| compound | space group | case | theory | remark | substitutional energy [eV] |
|---|---|---|---|---|---|
| TiIrZnGa | F-43m | Sn substituting for Ga, 1 in 8 | MACE-MPA-0 (machine-learned potential) | - | 0.7 |
| TiNbWAl5 | P4/mmm | Re(W) center, 1 out of 4 | rev-vdW-DF2 | doubtful: it includes the strain energy of another functional's geometry | 0.1 |
| Ti6Ga2C | P-62m | Nb(Ti) center (14-fold site), 1 out of 18 | LDA | doubtful: it includes the strain energy of another functional's geometry | 0.4 |
| CoPdCuSn | P3m1 | Ni(Co) center, 1 out of 9 | r2SCAN+rVV10 | - | -1.0 |
| natisite-type Na2TiGeO5 | - | Ga(Ge) center, 1 out of 4 | SevenNet-l3i5 (machine-learned potential) | - | 1.2 |
| PbCd3SSe3 | Pmm2 | Cu(Pb) center, 1 out of 4 | r2SCAN | - | 0.6 |
| Al2Ge2O7 | P21/m | Si(Ge) center (site 1 of 2), 1 out of 8 | r2SCAN+rVV10 | - | -3.3 |
| FrKCl2 | R-3m | Na substituting for K, 1 in 7 | HSE06 | doubtful: it includes the strain energy of another functional's geometry | 0.6 |